{"formula": "Fe2Si", "sg": "#164", "case": "+1% biaxial strain in the (0001) plane, other dimensions held", "xc": "LDA", "density of states within about 0.2 eV of the Fermi energy [states/eV per atom]": 0.688, "spin polarization near the Fermi level [%]": 32.67, "largest local spin magnetic moment μ_spin [μ_B]": 2.393, "E_strain [meV atom⁻¹]": 4.114, "⟨σ∥⟩ (tension positive) [GPa]": 6.378}
{"formula": "Bi4Zr4Ag3Zn", "sg": "#107", "case": "on the lattice of Mg3ZnZr4Bi4", "xc": "HSE", "calculated energy gap [eV]": 0.0}
{"formula": "MoW4C5", "sg": "#187", "xc": "r²SCAN-L", "density of states within about 0.2 eV of the Fermi energy [states/eV per atom]": 0.151}
{"formula": "WP", "sg": "#187", "xc": "r²SCAN", "elastic tensor component C33 [GPa]": 555.8, "elastic tensor component C44 [GPa]": 184.3, "maximum zone-centre vibrational frequency of the computational cell [1/cm]": 403.8, "Voigt-Reuss-Hill Poisson ratio ν_VRH": 0.246, "aggregate compressional wave velocity VP [km s⁻¹]": 6.120, "transverse sound velocity vt of the polycrystalline aggregate [km s⁻¹]": 3.550}
{"formula": "AlW5N6", "sg": "#156", "xc": "r²SCAN", "calculated energy gap [eV]": 0.0}
{"formula": "Li2CdSiSe4", "sg": "I-42m", "xc": "GGA-PBEsol", "compression modulus [GPa]": 38}
{"formula": "Ni2W", "sg": "#191", "xc": "MACE-MPA-0 (machine-learned potential)", "compression modulus [GPa]": 268}
{"formula": "PdFrO2", "sg": "#63", "xc": "HISS", "atomic volume [A^3/atom]": 25}
{"formula": "CuIr2Y2", "sg": "#71", "case": "-3% uniaxial strain along [010]", "xc": "HSE", "atomic volume [A^3/atom]": 19}
{"formula": "Zn5STe4", "sg": "Imm2", "xc": "PBEsol+D3", "remark": "doubtful: it includes the strain energy of another functional's geometry", "formation energy from the elements [eV per atom]": -0.3}
{"formula": "MgCN2", "sg": "#194", "xc": "r²SCAN", "minimum optical phonon frequency ω_min at the Γ point (imaginary modes negative) [1/cm]": 38.12, "mean κ_lat (T = 300 K) [W/mK]": 24.37, "κ_lat ⊥ c at room temperature [W/mK]": 24.02, "c-axis phonon thermal conductivity κph at room temperature [W/mK]": 25.07, "isotropic average of the lattice thermal conductivity tensor at room temperature in the absence of isotopic disorder [W/mK]": 25.23}
{"formula": "SrRhGeSi2", "sg": "I4mm", "xc": "SCAN+rVV10", "formation energy from the elements [eV per atom]": -0.7}